compound; symmetry; functional; effective mass of electrons [m_0]
orthorhombic Al6 As2 P3 Sb1; Pmm2; GGA-PBEsol; 0.30
rhombohedral ordered InSe0.75S0.25; R3m; MS1; 0.13